DFT results

Q: What does DFT-LDA give for the (110) surface of Zr (Fm-3m) (7.9 Å film)?
A: The DOS near EF (about ±0.2 eV) is 1.608 states/eV per atom.

Q: What does HSE12+SOC give for a (110) slab of intermetallic Ti4FeRh (P4/mmm) (8.5-Å-thick slab)?
A: The DOS near EF (about ±0.2 eV) is 0.536 states/eV per atom.

Task: estimate the GGA-PBEsol result for intermetallic V2Ni3 (Cmcm).
Answer: DOS near EF (about ±0.2 eV) 1.097 states/eV per atom, DOS spin polarization near EF -5.89 % and maximum site-projected spin moment 0.442 μB

Task: estimate the r²SCAN result for a (10-10) slab of lithium barium magnesium silicide Li2BaMg2Si2 (R-3m) (6.5-Å-thick slab).
Answer: DOS near EF (about ±0.2 eV) 0.363 states/eV per atom

Task: estimate the HISS result for a (100) slab of intermetallic ScPd4Au3 (I4/mmm) (4.1-Å-thick slab) (remark: doubtful).
Answer: DOS near EF (about ±0.2 eV) 0.201 states/eV per atom

Q: What does HSE12 give for a (110) slab of intermetallic TiNi2Cu (P4/mmm) (8.6-Å-thick slab)?
A: The DOS near EF (about ±0.2 eV) is 0.331 states/eV per atom.

Q: What does r²SCAN give for a (11-20) slab of intermetallic CuAl3 (R-3m) (5.6-Å-thick slab) (remark: doubtful: the k-mesh, or the interpolation on it, may be too coarse)?
A: The DOS near EF (about ±0.2 eV) is 0.312 states/eV per atom.

Q: What does DFT-LDA give for a film with its surfaces parallel to the (100) planes of intermetallic Fe2Co3Ni2 (slab thickness of about 8 Å, surface indexed in the ordered cell)?
A: The DOS near EF (about ±0.2 eV) is 1.053 states/eV per atom, the DOS spin polarization near EF is -68.00 % and the maximum site-projected spin moment is 2.877 μB.

Q: What does r²SCAN give for a (110) film of Ta8Rh (about 14 Å thick, with Mo for the outermost Ta)?
A: The DOS near EF (about ±0.2 eV) is 1.011 states/eV per atom.

Q: What does HSE give for a (10-10) slab of gold chromium telluride AuCrTe2 (R-3m) (5.7-Å-thick slab)?
A: The DOS near EF (about ±0.2 eV) is 0.182 states/eV per atom, the DOS spin polarization near EF is 24.24 % and the maximum site-projected spin moment is 3.914 μB.

Task: estimate the HSE result for the (010) surface of Cu2InSe2S (Cc) (5.9 Å film).
Answer: DOS near EF (about ±0.2 eV) 0.466 states/eV per atom

Task: estimate the r²SCAN+SOC result for the (101) surface of Sc2PdCu2 (I4/mmm) (9.6 Å film).
Answer: DOS near EF (about ±0.2 eV) 0.661 states/eV per atom